HSE06 hybrid DFT run on CuPd6AuSn4 in P-3m1 (remark: doubtful: it includes the strain energy of another functional's geometry) finished: ΔHf = -0.57 eV atom⁻¹
SOGGA run on V3NiPt in Cmcm finished: ΔHf = -0.33 eV atom⁻¹
r²SCAN+D3(BJ) run on SbPTe3 in C2/m finished: ΔHf = 0.05 eV atom⁻¹
HSE06 hybrid DFT run on Cu4Zn2Si2TeSe7 in P1 finished: ΔHf = -0.51 eV atom⁻¹
DFT-LDA run on Ru5Co7 in P-6m2 (remark: doubtful: it includes the strain energy of another functional's geometry) finished: ΔHf = 0.14 eV atom⁻¹
DFT (PBEsol) run on Ba2MnSi3 in Fmmm finished: ΔHf = -0.28 eV atom⁻¹
DFT (PBEsol) run on ZnCdSn2O6 in R3 finished: ΔHf = -1.53 eV atom⁻¹
DFT (PBEsol) run on TiCr2MnO8 in Cm finished: ΔHf = -2.13 eV atom⁻¹
MACE-MPA-0 (machine-learned potential) run on Fe2CoPt5Ni4 in P1 finished: ΔHf = -0.11 eV atom⁻¹
MACE-MPA-0 (machine-learned potential) run on Ta3VPt8Ni4 in I222 finished: ΔHf = -0.55 eV atom⁻¹
OFR2 run on Sr3Mg2Cu2As4 in P-3m1 (remark: doubtful: it includes the strain energy of another functional's geometry) finished: ΔHf = -0.95 eV atom⁻¹
vdW-DF-cx run on Sc2Cr2CSi2 in C2/m (remark: doubtful: it includes the strain energy of another functional's geometry) finished: ΔHf = -0.63 eV atom⁻¹
BLYP run on MgLa3Al in Cmcm (remark: doubtful: it includes the strain energy of another functional's geometry) finished: ΔHf = -0.18 eV atom⁻¹
rVV10 run on HgGaTeI in P3m1, two-dimensional (2D) nanosheet, number of layers: 1 finished: ΔHf = -0.32 eV atom⁻¹
MS-PBEl run on Pd3AuCu in C2/c (remark: doubtful: it includes the strain energy of another functional's geometry) finished: ΔHf = -0.08 eV atom⁻¹
WC run on AgInGa4Te8 in C2 (remark: doubtful: it includes the strain energy of another functional's geometry) finished: ΔHf = -0.26 eV atom⁻¹